crystal	symmetry	functional	wire-grid extinction ratio (ER) at λ = 193 nm [dB]	TM transmittance of the wire-grid polarizer at 193 nm [%]
Mn3Fe5	Cmmm	Meep, on r2SCAN	11.5	24